Simulation summary

Calculations on delta-AuSn with r2SCAN yield a lattice constant a of 4.359 Å and a lattice parameter c of 5.600 Å. In the lab, it shows a = 4.35, c = 5.55 Å (NiAs type (B8)).
With r2SCAN, we obtain for hexagonal Mg$_2$Tl (#189) a lattice constant a of 8.125 Å, a lattice parameter c of 3.631 Å, a mass density of 6.071 g/cc, an average nearest-neighbor distance ⟨d$_{NN}$⟩ of 2.970 Å and a shortest nearest-neighbor distance of 2.931 Å. Experiment gives Mg2Tl (P-62m) a = 8.083, c = 3.68 Å (Fe2P type, powder, Guinier X-ray diffraction). Experiment gives Mg2Tl (Fe2P type, P-62m) a density of 6.05 g/cm³ (powder, X-ray density).
With PBEsol, we obtain for a (100) film of Y4ScSb5 (about 14 Å thick ({310} on the underlying cubic axes)) a lattice constant a of 6.066 Å, a cell length b of 9.573 Å, an average nearest-neighbor distance ⟨d$_{NN}$⟩ of 2.949 Å and a thickness t measured between outermost atomic centres of 13.81 Å.
With r2SCAN, we obtain for a Sn$_{\mathrm{Cd}}$ center in tetragonal CdIn$_2$O$_4$ (cadmium indate) (#141) (1-in-4 replacement) a lattice constant a of 6.539 Å, a lattice parameter c of 9.237 Å, a mean distance between the dopant and its 4 nearest neighbours of 2.231 Å and a volume change per atom of 1.419 %.
With HSE06, we obtain for monoclinic Al$_2$As$_4$Ga$_3$Sb (#8) a lattice constant a of 13.54 Å, a cell length b of 4.084 Å, a lattice parameter c of 10.01 Å, a mass density of 4.718 g/cc, an average nearest-neighbor distance ⟨d$_{NN}$⟩ of 2.477 Å and a ∠(a, c) of the conventional cell of 119.5 deg.
Calculations on a (001) film of AgFe$_2$Pd$_6$ (thickness: approx. 8 Å, indexing: ordered cell) with PBEsol yield a lattice constant a of 3.895 Å, a cell length b of 8.637 Å, an average nearest-neighbor distance ⟨d$_{NN}$⟩ of 2.514 Å and a thickness t measured between outermost atomic centres of 6.310 Å.
With r2SCAN, we obtain for a P$_{\mathrm{N}}$ center in rhombohedral N$_3$WY (#161) (1-in-24 replacement) a lattice constant a of 5.577 Å, a lattice parameter c of 13.99 Å, an average nearest-neighbor distance at the doped site of 2.293 Å and a volume change per atom of 4.806 %.
With r2SCAN, we obtain for a Ca$_{\mathrm{Ag}}$ center (site 4 of 4) in monoclinic Ag$_4$Ge$_2$HgS$_7$ (#9) (1-in-8 replacement) a lattice constant a of 17.70 Å, a cell length b of 6.972 Å, a lattice parameter c of 10.54 Å, a mean distance between the dopant and its 4 nearest neighbours of 2.790 Å and a volume change per atom of 2.095 %.